Calculated properties

Q: What does GGA-PBEsol give for a sheet of ZrSn3S8?
A: The E_vac − E_VBM is 6.6 eV.

Q: What does rSCAN give for Cs2AuInBr6 [Fm-3m] (at 1.5 GPa)?
A: The electronic density of states near the Fermi level (within about 0.2 eV) is 0.122 states/eV per atom.